Ge3 Si1 (space group P-3m1), +2% equibiaxial strain in (11-20), other strain components zero; Tersoff (force field) (remark: without LO-TO splitting); highest zone-center phonon frequency: 410 cm⁻¹
Re2Pt2SnSb (space group R3m), on the lattice of Mn2Pt2SnSb; DFT-PBEsol; net magnetic moment: 0.26 μB per atom